| compound | case | theory | mean length of the Bi atom's bonds to the host (in the top atomic layer) [Å] | mean length of the Bi atom's bonds to the host (in the second atomic layer) [Å] | mean length of the Bi atom's bonds to the host (in the third atomic layer) [Å] | mean length of the Bi atom's bonds to the host (in the fourth atomic layer) [Å] | mean length of the Bi atom's bonds to the host (in the sixth atomic layer) [Å] |
|---|---|---|---|---|---|---|---|
| clean GaP(110) | neutral Bi atom on P's site, 1.25 nm² cell | r2SCAN+rVV10 | 2.69 | 2.63 | 2.62 | 2.60 | 2.59 |